DFT results

* Rh-Pt-Ga compound Rh2PtGa (P4/mmm, #123): r²SCAN (remark: metallic, and in good metals electrons carry most of the heat) B/G 2.81, longitudinal sound velocity 5.06 km/s, shear sound velocity 2.49 km/s, average sound velocity 2.79 km/s, Debye temperature θ_D 343 K, lower limit of lattice thermal conductivity 0.95 W/mK
* La-Ga-Sn compound La2Ga3Sn3 (Pmmm, #47): r²SCAN (remark: metallic, and in good metals electrons carry most of the heat) B/G 2.00, longitudinal sound velocity 3.75 km/s, shear sound velocity 2.05 km/s, average sound velocity 2.29 km/s, Debye temperature θ_D 233 K, lower limit of lattice thermal conductivity 0.51 W/mK
* La2PSi (Cmcm, #63): r2SCAN+rVV10 (remark: metallic, and in good metals electrons carry most of the heat) B/G 1.78, longitudinal sound velocity 4.96 km/s, shear sound velocity 2.81 km/s, average sound velocity 3.13 km/s, Debye temperature θ_D 310 K, lower limit of lattice thermal conductivity 0.65 W/mK
* B2CoGaO6 (R-3, #148): r2SCAN+U B/G 1.67, longitudinal sound velocity 9.05 km/s, shear sound velocity 5.22 km/s, average sound velocity 5.79 km/s, Debye temperature θ_D 855 K, lower limit of lattice thermal conductivity 2.7 W/mK
* Hg5Se4Te (P3m1, #156): r2SCAN+rVV10 (remark: metallic, and in good metals electrons carry most of the heat) B/G 4.27, longitudinal sound velocity 2.87 km/s, shear sound velocity 1.21 km/s, average sound velocity 1.37 km/s, Debye temperature θ_D 131 K, lower limit of lattice thermal conductivity 0.30 W/mK
* Ba2Au3Ga (Pmm2): r²SCAN (remark: metallic, and in good metals electrons carry most of the heat) B/G 2.83, longitudinal sound velocity 2.81 km/s, shear sound velocity 1.37 km/s, average sound velocity 1.54 km/s, Debye temperature θ_D 151 K, lower limit of lattice thermal conductivity 0.33 W/mK
* Pt2IrTe6 (P-31m): r2SCAN+rVV10 (remark: metallic, and in good metals electrons carry most of the heat) B/G 1.58, longitudinal sound velocity 3.35 km/s, shear sound velocity 1.96 km/s, average sound velocity 2.18 km/s, Debye temperature θ_D 222 K, lower limit of lattice thermal conductivity 0.48 W/mK
* SrC18 (P-62m): r2SCAN+rVV10 (remark: metallic, and in good metals electrons carry most of the heat) B/G 1.47, longitudinal sound velocity 10.2 km/s, shear sound velocity 6.10 km/s, average sound velocity 6.75 km/s, Debye temperature θ_D 943 K, lower limit of lattice thermal conductivity 2.7 W/mK
* LaBi (Fm-3m): r2SCAN+rVV10 (remark: metallic, and in good metals electrons carry most of the heat) B/G 1.72, longitudinal sound velocity 3.45 km/s, shear sound velocity 1.98 km/s, average sound velocity 2.20 km/s, Debye temperature θ_D 197 K, lower limit of lattice thermal conductivity 0.38 W/mK; vs expt.: Debye temperature 179 K (NaCl type, calorimetric, extrapolated to 0 K)
* La-Ni-Cu-Ga compound LaNiCuGa5 (Imm2, #44): r²SCAN (remark: metallic, and in good metals electrons carry most of the heat) B/G 2.01, longitudinal sound velocity 4.60 km/s, shear sound velocity 2.51 km/s, average sound velocity 2.80 km/s, Debye temperature θ_D 324 K, lower limit of lattice thermal conductivity 0.81 W/mK
* La-Sc-In compound LaScIn6 (P4/mmm, #123): r²SCAN (remark: metallic, and in good metals electrons carry most of the heat) B/G 2.11, longitudinal sound velocity 3.64 km/s, shear sound velocity 1.96 km/s, average sound velocity 2.19 km/s, Debye temperature θ_D 223 K, lower limit of lattice thermal conductivity 0.49 W/mK
* Tm5Re2O12 (C2/m): r²SCAN B/G 2.19, longitudinal sound velocity 5.58 km/s, shear sound velocity 2.97 km/s, average sound velocity 3.32 km/s, Debye temperature θ_D 426 K, lower limit of lattice thermal conductivity 1.2 W/mK